Computed values

- K5AuO2I2 (I4/mmm, No. 139): r²SCAN density 4.07 g/cm^3, decomposition energy ΔE_d (compound minus competing phases) 64 meV per atom, cohesive energy per atom 2.93 eV/atom
- VCrB4 (R-3m, No. 166): r²SCAN density 5.21 g/cm^3, decomposition energy ΔE_d (compound minus competing phases) 10 meV per atom, cohesive energy per atom 6.04 eV/atom, N(E_F) 0.39 per eV per atom
- CrWO3 (R32, No. 155): r2SCAN+U density 8.70 g/cm^3
- lanthanum oxyiodide (LaOI) (P4/nmm, No. 129): r²SCAN density 5.65 g/cm^3, cohesive energy per atom 5.75 eV/atom
- Mn2H3 (P-3m1, No. 164): r²SCAN density 5.53 g/cm^3, decomposition energy ΔE_d (compound minus competing phases) 17 meV per atom, cohesive energy per atom 2.72 eV/atom, N(E_F) 0.25 per eV per atom
- manganese(III) oxide (Mn2O3) (R3, No. 146): r2SCAN+U density 5.22 g/cm^3, decomposition energy ΔE_d (compound minus competing phases) 57 meV per atom, N(E_F) 0.12 per eV per atom; vs lab value: Mn2O3 (cubic, Ia-3): density = 5 g/cm³ (298 K)
- ScMgMnCo3 (R3m, No. 160): r²SCAN density 5.88 g/cm^3, cohesive energy per atom 4.02 eV/atom, N(E_F) 0.59 per eV per atom
- NiCo(TeO3)2 (P3): r2SCAN+U density 5.40 g/cm^3
- IrBS3 (C2/m, No. 12): r²SCAN density 6.59 g/cm^3, decomposition energy ΔE_d (compound minus competing phases) 158 meV per atom, cohesive energy per atom 4.78 eV/atom
- TiMnSn (Cmmm, No. 65): r²SCAN density 6.90 g/cm^3, cohesive energy per atom 3.95 eV/atom, N(E_F) 0.507 per eV per atom
- rock-salt rubidium fluoride: r²SCAN density 3.88 g/cm^3, decomposition energy ΔE_d (compound minus competing phases) -527 meV per atom, cohesive energy per atom 3.68 eV/atom; vs lab value: density = 3.86 g/cm³ (halite type), cohesive energy = 710 kJ/mol (atomization energy of the solid, per formula unit)
- KCuZnP4 (Fdd2, No. 43): PBE density 3.53 g/cm^3, decomposition energy ΔE_d (compound minus competing phases) 43 meV per atom, cohesive energy per atom 3.05 eV/atom, N(E_F) 0.08 per eV per atom